Calculated properties

According to r2SCAN, neutral Au on the Mg site in Au₄RhMg₂ (space group I4/mmm, no. 139) (periodic cell with 28 atoms) has an average outward displacement of the defect's nearest neighbors of 0.025 angstrom and a max. displacement of host atoms of 0.031 angstrom. At the PBEsol+D3 level, an O-for-N substitution in P₄N₃Cl₁₁ (space group R3, no. 146) (1/6 substitution) shows a M_tot per cell of 1 μB and a maximum site-projected spin moment of 0.335 μB. According to r²SCAN+SOC, a neutral vacancy on the C sublattice (site 2 of 3) in VHf₄C₅ (space group R3̄m, no. 166) (periodic cell with 30 atoms) has an electronic density of states near the Fermi level (within about 0.4 eV) of 0.204 states/eV per atom. At the PBEsol level, NiPd₃Sb₈ (space group R3̄, no. 148) shows a minimum optical phonon frequency ω_min at the Γ point (imaginary modes negative) of 60.37 cm-1. At the PBEsol level, a (112̄0)-oriented film of RhKF₆ (thickness ≈ 8 Å) shows a computed VBM–CBM gap of 0.0 eV. At the HSE06 level, Al₃GaIn₂Sb₆ (space group P1, no. 1) shows a computed widest band gap in the vicinity of the Fermi level of 1.212 eV and a computed HOMO-LUMO energy gap ΔE_HL of 1.212 eV. According to PBEsol, ZnPb₃STeSe₂ (space group Amm2, no. 38) (remark: doubtful: the gap is so narrow that the bands may be inverted) has a directionally averaged hole effective mass (harmonic mean) of 0.208 m0. At the PBEsol+DMFT level, Ni₂Rh₅Ru (space group I4/mmm, no. 139) shows a maximum PM-phase persistent d-shell moment of 0.389 μB and a highest instantaneous on-site magnetic moment of the d electrons of 1.653 μB. At the HSE06 level, MnTi₂Te₆ (space group C2/m, no. 12) shows an electronic density of states near the Fermi level (within about 0.2 eV) of 0.275 states/eV per atom, a spin polarization near E_F of 48.97 % and a maximum site-projected spin moment of 4.050 μB. According to PBEsol, a Ge-for-C substitution in In₂Ni₆C (space group P4/mmm, no. 123) (1/4 substitution) has a substitution energy of 0.6 eV. According to PET-OMat-S (machine-learned potential), a Hf-for-Nb substitution (site 2 of 2) in Ir₂Nb₅Ta (space group P4̄m2, no. 115) (1/20 substitution) has a substitution energy of 0.0 eV. At the PBEsol+D3 level, In substituting for Al in NiAs-type AlP (space group P63/mmc) (1 in 18) shows an electronic density of states near the Fermi level (within about 0.4 eV) of 0.198 states/eV per atom. At the BEEF-vdW level, Pt₃Al₃NbTi (space group Pmm2, no. 25) shows a computed VBM–CBM gap of 0.0 eV. According to PET-OMat-S (machine-learned potential), Ti4CrGe3 (space group I4/mcm) has a G_Hill of 79.82 GPa, a Hill-averaged Young's modulus of 201.7 GPa, a c11 of 276.7 GPa, a c12 of 100.1 GPa, a c13 of 64.01 GPa and a c33 of 270.8 GPa. According to BEEF-vdW, SnSc₃O (space group P4/mbm, no. 127) (remark: doubtful: it includes the strain energy of another functional's geometry) has a formation enthalpy of -1.5 eV per atom. According to LDA, the SnTi₄N₂O (112̄0) surface (space group P6̄m2, no. 187) (film thickness 6.1 Å) (remark: doubtful: it includes the strain energy of another functional's geometry) has an E_surf of 2.3 J/m^2. At the PBEsol level, In4AlP2Sb3 (space group Cm) (remark: without LO-TO splitting) shows a highest phonon wavenumber at q = 0 (without LO–TO splitting) of 335 cm-1. At the LDA level, Ag2GeTe3 (space group Cm) shows an electronic density of states near the Fermi level (within about 0.4 eV) of 0.289 states/eV per atom. At the HSE06 level, Cd3Zn2Te4Se (space group Cm) shows an average volume per atom of 31 Å^3/atom. According to HSE03, a Bi-for-vanadium substitution (next to 6 Se) in V₂Hf₃Se₉Te (space group P3m1, no. 156) (1/6 substitution) has a M_tot per cell of 5.134 μB and a maximum site-projected spin moment of 1.784 μB. According to PBEsol, a neutral Br vacancy in KNaTeBr6 (space group P312) (27-atom cell, from the pure elements) has a formation energy E_f of 1.6 eV. At the r2SCAN level, the (110) surface of B2 ScAg (space group Pm-3m) (9.6 Å film) shows an E_surf of 1.2 J/m^2. According to PBEsol, the La₂O (110) surface (space group P4/mmm, no. 123) (film thickness 5.1 Å) has an electronic density of states near the Fermi level (within about 0.2 eV) of 0.926 states/eV per atom. According to r²SCAN+SOC, a neutral vacancy on the Cu sublattice in PtCuSb (space group F4̄3m, no. 216) (24-atom simulation cell, with respect to the elemental phases) has a formation energy E_f of 0.3 eV.